| formula | symmetry | case | theory | remark | result |
|---|---|---|---|---|---|
| cubic Ta | Im-3m, cubic | substitutional S solute on the Ta site at a coherent (112) twin boundary, after a lateral shift from the ideal structure | RPBE on r²SCAN geometries | not checked against measurements; the reference site may not be converged; a lower structure may be missing | ΔE_seg (site adjacent to the fault plane, nearest position, negative = segregation favored) -0.301 eV; segregation energy at the lowest-energy site near the fault (negative = bound) -0.344 eV |
| hydroxylated β-Ga2O3(010), with 5.8 terminal OH and 5.8 bridging OH per nm² | - | etch step HCl(g) → Cl (on 1 Ga) + H (on 1 OH) (HCl splitting its H-Cl bond, starting over Ga and O), cell area 1.37 nm² | HSE06-D3(BJ)//r²SCAN+rVV10 | not checked against measurements | adsorption energy E_ads before reaction (negative = exothermic) -0.30 eV; product energy relative to the separated reactants -1.08 eV; energy of the same dissociation (from the separated reactants to its lowest product found, which may be bonded otherwise than in the equation) -1.30 eV |
| gaseous SbHF2⁺ | - | doublet, rearranged, cation of: difluorohydridoantimony | ωB97X-D3(BJ) | - | r(Sb-H) 2.938 Å; minimum internuclear distance r_min(Sb–F) 1.866 Å |
| c-Si | - | substitutional Mn, spin magnetic moments of 2 and 3 μB in charge states +1 and 0, respectively | r²SCAN + one-dimensional multiphonon theory with HSE06 coupling | may be a broken-symmetry spin state; from an extrapolated curve; such values missed their lab check badly, and real capture can be far faster | direct multiphonon-emission cross section for valence-band hole capture at 300 K, q = 0 1.2e-14 cm² |
| amorphous In-Zn-O with In:Zn = 1:2 | - | O atom (bonded to 3 In and 1 Zn; 3.07 Å from the defect) at interstitial H (charge -1; as H on metal; nearest metals In at 1.9 Å, In at 1.9 Å, In at 3.1 Å, Zn at 3.1 Å and Zn at 3.2 Å) | HSE06 on r²SCAN geometries | such values missed their lab check; a learned potential made the glass; usually not the lowest form at this charge | nuclear quadrupole coupling constant C_Q of ¹⁷O 1.74 MHz |
| cubic BN | F-43m, cubic | vacancy-C pair (V_N–C_N), charge +2, atom: B with 1 C at 1.48 Å and 2 N at 1.49 Å, 1.5 Å from the defect | r²SCAN ΔSCF | such values missed their lab check, which had only other elements | change in boron 1s binding energy from its perfect-crystal value 0.18 eV; initial-state contribution to the B 1s core-level shift relative to the perfect crystal 0.52 eV; screening contribution to the B 1s binding-energy shift with respect to the pristine crystal -0.34 eV |
| O interstitial near the amorphous Al₂O₃/amorphous InGaZnO₄ interface | - | depth of 1.5 Å in amorphous InGaZnO₄ from interface 1, 1 O neighbor(s) in charge state +2, 1 Al and 1 Ga neighbor(s) in charge state -2 | HSE06 | one site in one model; one charge is only metastable; the glass itself may hold the carrier; includes a wider rearrangement of the stack; the defect moves or rebonds away from this site; not converged with the cell's size; its depth differs with its charge; this method missed its lab check | (-1/-2) charge transition level above the a-InGaZnO₄ VBM -0.29 eV; depth of the (-1/-2) defect level below the conduction band edge of amorphous InGaZnO₄ 2.92 eV; (-1/-2) charge transition level above the a-Al₂O₃ VBM -0.69 eV; depth of the (-1/-2) defect level below the conduction band edge of amorphous Al₂O₃ 6.13 eV |
| the product complex of the gas-phase abstraction TiI4 + SiH3 → TiI3 + SiH3I | - | doublet | ωB97M-V//ωB97X-D3(BJ) | not checked against measurements | enthalpy relative to the separated reactants at 298 K -168.7 kJ mol⁻¹ |
| RuAl(110) with 1.0 Cl per nm² on its terrace | - | etch step *AlCl2 + *Cl → AlCl3(g) (the Al is an adatom, and takes Cl from the terrace), 1.00 nm² cell | r²SCAN+rVV10 | r2SCAN+rVV10's magnetism here may be an artefact | zero-point-energy contribution to the activation barrier -0.01 eV; zero-point energy correction to the reaction energy, products separated -0.02 eV |
| tetragonal HfSiO₄ | I4₁/amd, tetragonal | H interstitial, spin magnetic moments of 0 and 1 μB in charge states +1 and 0, respectively | r2SCAN | one charge is never the lowest (negative U); the carrier changes its orbital on the way; one vibration describes it poorly; from an extrapolated curve; such barriers missed their lab check, and real ones can be far lower | classical e⁻ capture barrier (CCD curve crossing, q_initial = +1) 0.72 eV; E_b (Marcus), electron capture, q = +1 0.54 eV; Marcus barrier for hole capture in charge state 0 0.12 eV |
| amorphous Al₂O₃ surface bearing 7.2 OH groups per nm² | - | MoO2Cl2 adsorbed on a full inhibitor layer of chlorotrimethylsilane (bound by SiMe3Cl + H* → SiC3H9* + HCl; 2.7 per nm²), surface cell area 1.11 nm² | optB88-vdW//r²SCAN+rVV10 | not checked against measurements; one patch of a glass that a learned potential made; the slab has a lower form | molecular adsorption energy (negative if bound) -0.71 eV |
| gaseous CaI2 | - | name: calcium diiodide | ωB97M-V//ωB97X-D3(BJ) | - | iodine 5p content of the orbital vacated by vertical electron removal 98 %; root-mean-square orbital radius r_rms of the electron removed by vertical ionization 2.2 Å |
| Ru(0001) surface with a 1/4 ML p(2×2) oxygen adlayer in hcp hollow sites | - | Hf atom (bonded to 4 O, and to O and Ru of the surface) of intact adsorbed Hf(OMe)4, θ = 0.99 nm⁻² | RPBE ΔSCF on r²SCAN+rVV10 geometries | its lab check passed, but had no case like this; its calibration, in a metal, may not carry over; less sure for a transition metal in a compound | BE(Hf 4f7/2) relative to the Fermi edge with single-line experimental calibration 15.38 eV |
| diamond (Fd-3m) with N on 0.781% of the C sites (1.4×10²¹ cm⁻³) | - | periodic array of neutral dopants, at the undoped r2SCAN lattice, site symmetry 3m, no spin-orbit coupling | r2SCAN | not checked against measurements | computed host bandgap before doping 4.330 eV |
| wurtzite Al₀.₆₇Sc₀.₃₃N containing 16.7 at.% indium relative to total cations | - | zero pressure, one Al₂₄Sc₁₆In₈N₄₈ SQS, single-domain state | LDA | the same calculation in r2SCAN+rVV10 missed its lab check | piezoelectric strain coefficient d33 25.8 pm/V; piezoelectric strain coefficient d31 -9.7 pm/V; piezoelectric strain coefficient d15 -3.5 pm/V; effective piezoelectric coefficient d33,f of a clamped film along c 12.63 pm/V |
| amorphous In-Ga-Zn oxide (In:Ga:Zn = 1:3:2) | - | O atom (bonded to 2 In, 1 Ga and 1 Zn; to 1 In, 1 Ga and 1 Zn without the defect; 2.75 Å from the defect) at an O vacancy (charge 0; the missing O was bonded to 2 In and 1 Ga; nearest metals Ga at 1.6 Å, In at 1.7 Å, In at 2.2 Å, Zn at 2.7 Å and Ga at 2.7 Å) | r2SCAN | such values missed their lab check; a learned potential made the glass | nuclear quadrupole coupling constant C_Q of ¹⁷O -1.42 MHz; quadrupole asymmetry parameter η 0.80 |